At the r²SCAN level, TaNb2Bi [P4/nmm] shows a bulk modulus of 64 GPa.
According to r²SCAN, (NH4)3CuAl4(NH3)F16 [#1] has a formation energy of -2.09 eV/atom.
At the r2SCAN+rVV10 level, Na3C26(BH4)2 [#143] shows a density of 1.85 g/cm³, an energy above competing phases of 10 meV/atom and a states at Fermi level of 0.06 per eV per atom.
At the r2SCAN+rVV10 level, K2CuNbSe4 [#70] shows a volume of 28.4 Å³/atom.
According to r²SCAN, Rb3GdSc2O6 [#182] has a bulk modulus of 97 GPa.
According to r²SCAN, ordered HfSb0.5As0.5 [#194] has a formation energy of -0.92 eV/atom.
According to r2SCAN+rVV10, against HSE06's band edges, a H interstitial defect in ordered K0.5Na2.5As [#71] has a formation energy of interstitial H⁺ at the valence-band top of 0.34 eV.
At the r²SCAN level, WGa2(131) [#63] shows a surface energy of 1.69 J/m2.